First-principles data

## IrCo2Ni [P-6m2], (11-20) surface, 3.9 Å film
LDA results
work function Φ: 4.72 eV

## MgNi(10-10) surface [P63/mmc, no. 194], 4.3 Å thin film
r2SCAN+rVV10 results
work function Φ: 3.77 eV